Computed values

Sr2ZrRuO6 [I4/m] by PBE (remark: doubtful: it includes the strain energy of another functional's geometry) => ΔHf -2.54 eV/atom
Rb2Se3 [Cmc21, #36] by PET-OMAD-S (machine-learned potential) => ΔHf -0.80 eV/atom
chromium silicon telluride [R-3, #148] by rVV10 => ΔHf -0.12 eV/atom
ordered Hf0.5Zr0.5O2 [P21/m, #11] by SevenNet-0+D3(BJ) (machine-learned potential) => ΔHf -3.51 eV/atom
NbSb3O10 [Cm] by PBEsol => ΔHf -1.58 eV/atom
ordered Hf0.125Zr0.875O2 [P1, #1] by PBE (remark: doubtful: it includes the strain energy of another functional's geometry) => ΔHf -3.44 eV/atom
ordered InSe0.5S0.5 [P63mc, #186] by PBE+D3(BJ) => ΔHf -0.52 eV/atom
TiBiFeRuO6 [R3, #146] by WC => ΔHf -1.63 eV/atom
AlIn3As4 [P-43m] by PW91 => ΔHf -0.31 eV/atom
Pt3PdSi4 [Pmc21, #26] by PBE => ΔHf -0.64 eV/atom
CuNiSeTe [R3m, #160] by BLYP (remark: doubtful: it includes the strain energy of another functional's geometry) => ΔHf 0.18 eV/atom
FeAl2F9 [P-3m1, #164] by r2SCAN (remark: doubtful: it includes the strain energy of another functional's geometry) => ΔHf -3.43 eV/atom